Computed values

[r²SCAN] Sc3Ni3Al intermetallic (space group Cmcm): volume = 16.2 A^3/atom
[r2SCAN+rVV10] hafnium tin antimonide (Hf2SnSb3) (space group P-4m2): volume = 23.5 A^3/atom